Calculated properties

r2SCAN+rVV10 gives the reaction O-H* + O-Sn(NMe2)3* → (O)2Sn(NMe2)2* + HNMe2 (later ligand exchange; following O-H* + Sn(NMe2)4 → O-Sn(NMe2)3* + HNMe2; the grafted Sn is bonded to one O and one OH of the surface) on hydroxylated rutile SnO2 (110) surface with terminal and bridging OH densities of 4.7 and 4.7 nm⁻² respectively (surface cell area 1.29 nm²) (remark: sensitive to the slab's thickness) a zero-point correction to the activation barrier of 0.01 eV. DD-r2SCAN gives zirconium at an interstitial site in Si (most stable geometry for each charge state) (remark: the spin is unsure) a diagonal component of the isotropic elastic dipole tensor, P11 = P22 = P33 (charge state +1, EF at VBM, positive for lattice expansion) of 10.0 eV. rev-vdW-DF2 predicts that Ni in place of one Pd atom 4.5 Å below the Pd(111) surface (remark: magnetic, but relaxed without spin) has a perpendicular height of nickel measured from the outermost atoms of the clean surface of -4.53 Å, a Ni displacement from the ideal lattice site of 0.02 Å, a d_min(Ni–Pd) of 2.71 Å, a Ni Bader charge of 0.28 e and a Δr_max (host atoms) of 0.07 Å. ωB97X-D3(BJ) predicts that gaseous RhI2⁻ (triplet, anion of: rhodium diiodide) has a harmonic frequency ω_1 (of 4 modes, lowest first) of 43 1/cm, a harmonic frequency ω_2 (of 4 modes, lowest first) of 44 1/cm, a harmonic frequency ω_3 (of 4 modes, lowest first) of 134 1/cm and a harmonic frequency ω_4 (of 4 modes, lowest first) of 235 1/cm. RPBE//rev-vdW-DF2 gives the reaction BH3* → BH2* + H* on Ru(0001) precovered with 2.5 acac per nm² (1.59 nm² cell, acac: acetylacetonate) an activation energy (Ea) relative to the adsorbed reactant state of 0.02 eV and a reverse barrier referenced to the products adsorbed separately of 0.11 eV. DFT (r2SCAN) predicts that a Zn atom (bonded to 4 O; 3.39 Å from the defect) at an O vacancy holding one H (charge -1; as H on metal; the missing O was bonded to 4 In; nearest metals In at 1.7 Å, In at 2.2 Å, In at 2.3 Å, In at 2.6 Å and In at 3.7 Å) in amorphous multicomponent oxide with In, Ga and Zn cations in a mole ratio of 5:1:6 (remark: not checked against measurements; a learned potential made the glass; it may ionize in a larger cell; metals trap two of the electrons, and in HSE06 such forms are almost never as stable as charge +1; without the cell's charged background, about 0.2 eV higher per unit of positive charge; with the core hole its sign may differ) has a Zn 1s binding energy shift without final-state effects, relative to the Zn average in the defect-free film of -0.03 eV and an initial-state Zn 1s core-level binding energy shift relative to the same atom in the defect-free structure of 0.05 eV. HSE06 (relaxed in HSE06) gives chlorine incorporated in place of oxygen in an amorphous oxide of In, Ga and Zn in the atomic ratio 3:1:1 (on the site of a host O formerly bound to In (2.10 Å), In (2.18 Å), In (2.23 Å) and In (2.40 Å)) (remark: a learned potential made the glass; not checked against measurements; one site in one model) an energy change on filling the oxygen vacancy from ½Cl2 (charge 0 before and +1 after, Fermi level at the conduction band edge, negative if favourable) of -2.52 eV and an energy change on filling the oxygen vacancy from ½Cl2 (charge +2 before and +1 after, Fermi level at the conduction band edge, negative if favourable) of -2.15 eV. ωB97X-D3(BJ) gives gaseous CHI3⁺ (doublet, rearranged, cation of: triiodomethane) a lowest Hirshfeld spin population on a single I atom of 0.00 and a maximum Hirshfeld spin population on a single I atom of 0.49. transition-state theory on r2SCAN+rVV10 gives the reaction [C6H5S]* + MoCl5 → Cl* + [C6H5S]MoCl4 at a full inhibitor layer of benzenethiol (bound by PhSH + NH2* → C6H5S* + NH3; 3.4 per nm²), less one molecule per cell, on a-Si3N4 with an areal density of 4.3 per nm² for NH2 and 4.3 per nm² for NH (lateral cell area 1.16 nm², under 10 Pa of gas) (remark: not checked against measurements; from a constrained structure, not a true saddle; its edge-sharing tetrahedra may be unusually reactive; one patch of a glass that a learned potential made; the slab has a lower form; with estimated vibrations) a log10(ν / s⁻¹) of the reaction out of the adsorbed state at 400 °C of 13.2 and a log10[k(400 °C)/s⁻¹] for the adsorbed precursor state reacting of -3.7. optB86b-vdW predicts that an α-In2Se3 homobilayer (both tetrahedrally coordinated sides at the interface) switching from AcBbA BcCaB to AcBbA CaAbC by interlayer sliding (bottom-up stacking notation, uppercase anions) (remark: not checked against measurements) has a 2D elastic stiffness c11 (single layer) of 67.0 N/m and a 2D elastic stiffness c12 (single layer) of 26.5 N/m. r2SCAN-D4//ωB97X-D3(BJ) gives the gas-phase dissociation Ir(NH2)2 → Ir(NH2) + NH2 (remark: not checked against measurements) a D_0 of 3.68 eV. DFT (r2SCAN) gives ZrC in Fm-3m an unrelaxed bulk modulus (homogeneous strain, fixed internal coordinates) of 230 GPa. r2SCAN on r2SCAN+rVV10 geometries gives a Si atom (in C3H9Si; bonded to 3 C, and to P of the surface) of the adsorbed product of the step SiMe3(NMe2) → SiMe3* + NMe2* on pristine InP(110) (areal coverage of 0.68 per square nanometer) (remark: the product may have lower forms) a Bader atomic charge q(Si) in the electronic ground state of 2.65 e, a QTAIM charge of Si in the presence of the core hole, including the hole's charge of 1.42 e and a number of electrons gained by the adsorbate on core-hole formation from Bader analysis, which overestimates the charge transfer of 0.89. DFT (r2SCAN) gives an O atom (bonded to 3 Ga at 1.86 to 2.00 Å) in amorphous Ga2O3 (defect-free, quenched sample 1) (remark: such values missed their lab check; a learned potential made the glass) a ¹⁷O QCC (C_Q) of 6.34 MHz and an EFG tensor asymmetry of 0.31. ωB97M-V//r2SCAN+rVV10 predicts that the reaction B(CH3)3(g) → B(CH3)2* + CH3* (dissociative adsorption; B(CH3)2 goes to the C atom and CH3 to the Si atom) at two bonded surface atoms (bare Si and bare C) on otherwise hydrogen-covered 4H-SiC(11-20) (surface cell area 1.07 nm²) (remark: not checked against measurements) has an adsorption energy before reaction (negative if bound) of -0.57 eV and a ΔE_rxn from the separated reactants to the product of -2.31 eV. LAK on r2SCAN geometries predicts that an O atom (bonded to 1 In and 2 Ga; to 2 In and 2 Ga without the defect; 2.67 Å from the defect) at interstitial H (charge -1; as a hydroxyl; nearest metals Ga at 2.3 Å, Ga at 2.4 Å, In at 2.6 Å, Ga at 2.8 Å and Ga at 3.0 Å) in amorphous oxide of In and Ga in the atomic ratio 1:5 (remark: such values missed their lab check; a learned potential made the glass; metals trap two of the electrons, and in HSE06 such forms are almost never as stable as charge +1) has a ¹⁷O QCC (C_Q) of 4.30 MHz. rev-vdW-DF2 predicts that the reaction Al(C2H5)* + H* → Al* + C2H6* on Al/Sc-terminated Al3Sc(111) has a stretched Al-C bond length in the TS geometry (bond breaking) of 2.21 Å, a C-H bond length in the transition state (forming bond) of 1.53 Å, a rigid-slab imaginary frequency at the first-order saddle point, given as a positive number of 1321 1/cm and a zero-point energy contribution to the forward activation barrier of -0.05 eV. optB88-vdW on rev-vdW-DF2 geometries gives an ordered monolayer of the phosphonic acid C12H27O3P (R-PO(OH)2 → RPO3* + H2, R = dodecyl) on pristine Co(0001) (coverage 3.17 molecules nm⁻², 1 per surface cell) (remark: not checked against measurements) a monolayer formation energy per molecule from the uncoated substrate and the vapor (negative values favorable) of -2.59 eV. r2SCAN+rVV10 gives the band of the bend of OH bonded to two Hf (the 3rd highest in wavenumber of 4 such; one mode per cell) at the reacting site after the step O-H* + SiMe3(NMe2) → O-SiMe3* + HNMe2 on hydroxylated m-HfO2(-111) with 2.3 terminal and 2.3 bridging OH groups per nm² (1.3 nm² supercell) (remark: not checked against measurements; the product may have lower forms) a per-cell infrared absorption intensity for light polarized normal to the surface of 2.2 km/mol. r2SCAN+rVV10 gives rock-salt Al0.83Sc0.17N doped with 2.08 at.% Lu (cation basis) (σ = 0, single SQS configuration, Al39Sc8LuN48) an effective coordination number around Al of 5.9, a mean bond length around Al of 2.050 Å, an effective coordination number around Sc of 5.9, a mean bond length around Sc of 2.142 Å, an effective coordination number around Lu of 5.9 and a mean bond length around Lu of 2.172 Å. r2SCAN+rVV10 gives GaN in the flat-layer P6_3/mmc-type hexagonal structure (planarity imposed), 50% of cation sites occupied by In (σ = 0, single SQS configuration, Ga24In24N48) (remark: not checked against measurements) an energy relative to the wurtzite phase of 372.0 meV per formula unit. hybrid DFT (HSE06) predicts that the tetragonal (P42/nmc) phase of Hf0.5Zr0.5O2 doped with Al on 6.25% of cation sites, with 1.56% of the O sites vacant for charge compensation (σ = 0, single SQS configuration, Hf15Zr15Al2O63) (remark: not checked against measurements; the tetragonal cell is distorted, and is tetragonal only on average; the cell is held, and may deform if free) has a direction-averaged optical permittivity of 4.43. PBE0-D3(BJ) predicts that the gas-phase reaction Zr(NMe2)3(acac) → Zr(NMe2)3 + acac (acac: acetylacetonato) has a shortest Zr–O bond distance to the departing ligand in the reactant of 2.173 Å, a longest Zr-O bond length to the leaving ligand in the reactant of 2.186 Å, a total Wiberg-Mayer bond index to the leaving ligand of 0.88, a QTAIM charge of the leaving ligand in the reactant of -0.73 e and an electronic bond dissociation energy without fragment relaxation of 604 kJ/mol. r2SCAN+rVV10 gives the reaction O-Hf(C5H5)(NMe2)2* + H2O + H2O → O-Hf(C5H5)(NMe2)(OH)* + HNMe2 + H2O (co-reactant's ligand exchange; following O-H* + HfCp(NMe2)3 → O-Hf(C5H5)(NMe2)2* + HNMe2; the grafted Hf is bonded to one O of the surface) on α-cristobalite SiO2(101) with 4.9 Q3 silanols (single Si-OH) per nm² (surface cell area 1.63 nm²) (remark: this method missed its lab check on barriers) a barrier height referenced to the adsorbed state of 0.04 eV, a TS energy vs. separated reactants of -0.65 eV, a reverse barrier from the adsorbed products of 0.84 eV and an overall energy barrier including desorption (largest rise from any state to a later one) of 0.98 eV. PBE0-D3(BJ)//ωB97X-D3(BJ) gives gaseous PbCl (name: lead monochloride) (remark: not checked against measurements) a vertical ionisation energy (VIE) of 7.51 eV, an adiabatic ionization energy of 7.44 eV, a vertical EA of 1.10 eV, an adiabatic electron affinity EA_ad of 1.25 eV and a vertical detachment energy of the anion of 1.32 eV. hybrid DFT (HSE06) gives hydrogen at an interstitial site in Al1 N1 (charge 0, spin 1/2, about C3v symmetry, nucleus: Al with 4 N at 1.89 Å, 3.8 Å from the atom with the most spin, mean of 3 alike) (remark: this charge is never the stable one; the isotropic part lacks core polarization) an isotropic component of the aluminum-27 hyperfine interaction of 3.01 MHz and an axial part b of the aluminum-27 hyperfine interaction (A∥ = A_iso + 2b) of 0.58 MHz. PBE0-D3(BJ)/SMD//B3LYP-D4 with 12 explicit outer waters predicts that the aqueous-phase complexation reaction WO2(OH)2(H2O)2 + C2H5NO2 ⇌ WO2(C2H4NO2)(OH)(H2O) + 2 H2O (ligand, in any protonation state: glycinate) (remark: not checked against measurements, and ωB97M-V/SMD's mean absolute error on binding constants is 1.8 log units) has a log K at 25 °C of 2.1. DD-RSH-CAM gives titanium incorporated on the boron sublattice in hexagonal BN (remark: less sure for a partly filled d or f shell; this method missed its lab check) a (+1/0) charge transition level above the VBM of 3.58 eV, a donor ionization energy (+1/0) of 3.15 eV, an acceptor ionization energy (0/-1) of 5.41 eV and a (0/-1) charge transition level below the CBM of 1.32 eV. LAK ΔSCF on r2SCAN geometries predicts that an O atom (neighbours Ga at 1.86 Å (which has 4 O), In at 2.10 Å (5 O), In at 2.15 Å (5 O)) in InGaZnO4 quenched into the amorphous state at 270 K ps⁻¹ (melt-quench model no. 1, without defects) (remark: not checked against measurements; a learned potential made the glass) has an O 1s core-level binding energy shift relative to the O average in the defect-free film of -0.24 eV. RPBE on r2SCAN geometries gives Rh-site Sn at the (111) ISF in Rh in Fm-3m (remark: not checked against measurements) a ΔE_seg (site adjacent to the fault plane, nearest position, negative = segregation favored) of -0.096 eV. hybrid DFT (HSE06) gives rhodium incorporated on the zirconium sublattice in monoclinic ZrO2 in P21/c (net spin moment: 0 μB for charge -1, 1 μB for charge -2) (remark: one charge is never the lowest (negative U); such energies were too low in their lab check) an Eem for electron capture at q = -1 (vertical, if radiative) of 0.06 eV and a vertical excitation energy from the defect level to the CBM, initial charge state -2 of 2.64 eV. PBE0-D3(BJ)//ωB97X-D3(BJ) gives the gas-phase formation of Pt(HCOO)Cl(CO)2 and HCl from PtCl2(CO)2 and HCOOH by protonolysis (remark: the same calculation in ωB97M-V missed its lab check on activation energies) a H(TS) − H(separated reactants) at 298 K on the singlet (S = 0) surface of 34.1 kJ/mol.